| Formula | Case | Theory | Remark | Relative energy of the initial state, neutral site plus free H atom as reference [eV] | ETS vs. neutral site + free H atom [eV] | FS energy w.r.t. neutral site + H atom at infinite separation [eV] |
|---|---|---|---|---|---|---|
| an O vacancy near the interface of SiO2 on the polar faces of Al0.25Ga0.75N | 1.1 Å into the amorphous SiO2 from interface 2, the N face, (000-1), of Al0.25Ga0.75N against SiO2, total charge 0, reaction: Si-Si + a free H atom → Si• + H-Si, or a bridge of H | LC-ωPBE | one path at one site in one model; not checked against measurements | 0.02 | 0.98 | -1.01 |